Calculated properties

When a La-on-In antisite in La3InO6 [Cmc2_1] is calculated with r2SCAN with HSE06 band edges (remark: further charges may be stable), the zero phonon line (hole capture at charge -2) is 3.27 eV, the relaxation energy (hole capture at charge -2) is 1.11 eV, the mean phonon energy (hole capture at charge -2) is 36 meV, the classical barrier to nonradiative capture (hole capture at charge -2) is 1.04 eV, the emission peak if radiative (hole capture at charge -2) is 2.15 eV and the emission width at 300 K (hole capture at charge -2) is 0.61 eV.